crystal	space group	system	method	result
TiNi2	Cmcm	-	AM05	DOS within ~0.4 eV of E_F 0.860 states/eV per atom
Ag2CdSiS4	Pmn2_1	-2.4% biaxial strain in the (010) plane	PBEsol	volume 21.1 A^3/atom